Calculated properties

(20-21) ZrTi3 surface (space group P63/mmc)
functional: r²SCAN
surface energy: 1.97 J/m2

CaMn16O32 (space group Pm)
functional: r²SCAN+U
formation energy: -1.92 eV/atom